DFT results

GGA-PBE predicts that YSc₂InN₄ (Cm) has a hole eff. mass (directional harmonic avg.) of 0.421 m₀.
GGA-PBEsol predicts that LiAuCo₂O₄ (C2/m) has a hole eff. mass (directional harmonic avg.) of 0.651 m₀.
PBE+D3(BJ)-ATM predicts that KSrCO₃F (P-6m2) (under uniaxial strain of +4.5% in the [0001] direction, other dimensions fixed) (remark: doubtful) has a hole eff. mass (directional harmonic avg.) of 1.928 m₀.
DFT-LDA predicts that RbKPb₂Cl₆ (P4/mmm) has a hole eff. mass (directional harmonic avg.) of 0.135 m₀.
GFN1-xTB (tight binding) predicts that AlB₅N₃P₃ (Cm) (-2.4% biaxial strain parallel to (001), zero out-of-plane strain) (remark: doubtful) has a hole eff. mass (directional harmonic avg.) of 0.504 m₀.
SCAN predicts that YScAlN₃ (Imm2) (at a pressure of 12 GPa) has a hole eff. mass (directional harmonic avg.) of 0.433 m₀.
GGA-PBE predicts that zinc blende CdS (ε_biax = +1.5% in the (110) plane) has a hole eff. mass (directional harmonic avg.) of 0.301 m₀. In experiments on unstrained CdS (P63mc), the hole mass is 0.8 m_e (300 K).
GGA-PBEsol gives Nb₂O₅ (Pbam) (remark: doubtful) a hole eff. mass (directional harmonic avg.) of 4.729 m₀.